Simulation summary

With HSE06 (relaxed in HSE06), we obtain for the O-site F dopant in a-InGaZnO$_{4}$ (at an O site originally bonded to Ga at 1.93 Å, Zn at 1.95 Å, Ga at 1.97 Å) (remark: a learned potential made the glass; not checked against measurements; one site in one model) a reaction energy ΔE for V_O (charge 0) + ½F$_{2}$ → filled site (charge +1) with E$_{F}$ at the conduction band minimum (negative if favourable) of -5.06 eV and a reaction energy ΔE for V_O (charge +2) + ½F$_{2}$ → filled site (charge +1) with E$_{F}$ at the conduction band minimum (negative if favourable) of -3.98 eV.

With r2SCAN+rVV10, we obtain for bis(ethylcyclopentadienyl)ruthenium adsorbed on a full inhibitor layer of butanal (bound by butanal → C4H7O* + ½ H2; 6.1 per nm²), less one molecule per cell, on clean Co(0001) (1.47 nm² surface unit cell) (remark: the reference layer relaxed to a lower form) a nearest-neighbour distance from the molecule's C to inhibitor H of 2.61 angstrom, a Ru height of the precursor above the pristine layer's top heavy atom of 2.9 angstrom and a Bader charge of the adsorbate of 0.01 e.

Calculations on an O atom (neighbours Ga at 1.87 Å (which has 3 O), Zn at 2.00 Å (4 O), Ga at 2.03 Å (5 O), In at 2.25 Å (5 O); 2.85 Å from the defect) at an O vacancy (charge +1; the missing O was bonded to 1 In, 1 Ga and 2 Zn; nearest metals Ga at 1.8 Å, In at 2.3 Å, Zn at 2.3 Å, Zn at 2.5 Å and Zn at 3.4 Å) in amorphous phase of In-Ga-Zn-O with 4:1:1 cation stoichiometry with LAK on r2SCAN geometries (remark: not checked against measurements; a learned potential made the glass; it may ionize in a larger cell; this form is never the stable one in HSE06) yield a ¹⁷O a$_{iso}$ of -48.2 MHz, a ¹⁷O hyperfine coupling A$_{xx}$ (smallest-magnitude principal value) of -38.4 MHz, a ¹⁷O hyperfine principal value (intermediate in magnitude) of -38.6 MHz and a principal value of A(¹⁷O) with the largest magnitude of -67.5 MHz.

Calculations on the gas-phase electron-impact dissociative ionization e + IrOBr$_{3}$ → IrOBr$_{2}$⁺ + Br + 2e with PBE0-D3(BJ)//ωB97X-D3(BJ) (remark: not checked against measurements) yield a 0 K thermochemical limit for the reaction of 11.08 eV.

With r2SCAN+rVV10, we obtain for anatase TiO$_{2}$:Sc,H (2 Sc replacing Ti, 2 interstitial H, 8-formula-unit cell) (lowest-energy arrangement identified, zero stress, space group P-1) (remark: not checked against measurements) a fraction of O character at the top of the valence band of 0.97 and a Ti character of the CBM of 0.97.

Calculations on the hcp Ru(0001) / B32 LiAl(110) junction (sequence from the lowest layer up, 14:3 near-coincidence of surface cells, strains within 2.2%, 4° rotation between one crystal's close-packed rows and the next's) with PBEsol + Landauer transport (remark: the same calculation in r2SCAN missed its lab check on sharp joins of pure metals; an idealized interface; a lower structure may exist) yield a resistance-area product of 10.6 fΩ m², a mean reflection coefficient for electrons arriving from the bottom Ru layer of 95.5 %, a mean electron reflection probability for incidence from the upper LiAl of 64.7 % and an areal Landauer conductance of 0.07550 ×10¹⁵ S/m².

Calculations on B substituting for Si at the Σ11 (113)[1-10] symmetric tilt grain boundary in fluorite NiSi2 (one solute atom per 0.72 nm²) with PBEsol (remark: not checked against measurements) yield a ΔW$_{sep}$ per solute atom (Rice-Wang), solute at the most stable site of either fracture surface, negative for embrittlement of 0.59 eV.

Calculations on GaMe3 adsorbed on a free monolayer of MoS2, with one top S in 16 missing (associative (non-dissociative) adsorption at 0.72 nm⁻²) with HSE06-D3//r2SCAN+rVV10 (remark: not checked against measurements) yield an adsorption energy (negative if bound) of -0.82 eV.

Calculations on MoCl5 adsorbed on TiN(111) with θ(O) = 1 at the next N sites and θ(H) = 1/3 on top of the O (0.93 nm² surface unit cell) with r2SCAN+rVV10 (remark: not checked against measurements; includes a rearrangement of the surface) yield a non-dissociative adsorption energy (negative if bound) of -2.29 eV.

With ωB97M-V with measured sublimation enthalpies, we obtain for the reaction Mo(N(CH3)2)4(g) + 2 chd(g) → Mo(s) + 2 cyclo[CH2CH2CH2CH2CHCH](g) + 4 CH3NCH2(g) (chd: 1,3-cyclohexadiene) (remark: this method missed its lab check) a ΔH$_{r}$ at 298 K of -0.60 eV.

Calculations on a surface Al atom (bonded to 6 Ru and 3 Al, and to S of the adsorbate; level with the adsorbate-free surface's top heavy atom) beside intact adsorbed COS on bare, unpassivated (110) RuAl (surface concentration Γ = 1.00 nm⁻²) with r2SCAN ΔSCF on r2SCAN+rVV10 geometries (remark: its lab check passed, but had no case like this; at best metastable, as a reacted form is lower) yield a ΔE$_{B}$(Al 2p3/2) relative to the substrate line of 0.53 eV, an initial-state component of the Al 2p3/2 binding energy shift with respect to the substrate line of 0.68 eV and a final-state term of ΔE$_{B}$(Al 2p3/2) relative to the substrate peak of -0.15 eV.

Calculations on a C atom (in a molecule with no bond to the surface; bonded to H, 2 C and Hf; one of 10 alike) of intact adsorbed HfCp2Me2 on amorphous SiO2 with 4.1 OH per nm² (coverage 0.69 per nm²) with PBEsol ΔSCF on r2SCAN+rVV10 geometries (remark: not checked against measurements; one small patch, and a learned potential made the glass; the surface is metastable, as it has a lower form) yield a core-level C 1s binding-energy shift (relative to C bonded to H, 2 C and Hf in gaseous HfCp2Me2) of -0.41 eV.